Calculated properties

At the RPBE on rescaled r2SCAN geometries level, Re (No. 194) (remark: not checked against measurements) shows a ballistic conductance per cross-sectional area of the bulk crystal for [10-10] transport at 300 K of 1.10 ×10¹⁵ S/m². At the DFT-r2SCAN level, Al3 Ni2 (No. 164) (remark: not checked against measurements) shows a ballistic conductance per cross-sectional area of the bulk crystal for [0001] transport at 300 K of 0.427 ×10¹⁵ S/m². According to RPBE on rescaled r2SCAN geometries, ZrSi2 (Cmcm) (remark: not checked against measurements) has a ballistic conductance per cross-sectional area of the bulk crystal for [1-10] transport at 300 K of 0.232 ×10¹⁵ S/m². According to DFT-r2SCAN, Ta2N (P-3m1) (remark: not checked against measurements) has a ballistic conductance per cross-sectional area of the bulk crystal for [1-100] transport at 300 K of 0.706 ×10¹⁵ S/m².